Q: What does PBE give for NaHTeO4 in P21/c?
A: The effective mass of electrons is 0.59 m_0.

Q: What does PET-OMat-S (machine-learned potential) give for ordered Ta0.75Nb0.25C in C2/m, no. 12 (under uniaxial strain of +1.6% in the [010] direction)?
A: The average volume per atom is 11 A^3/atom.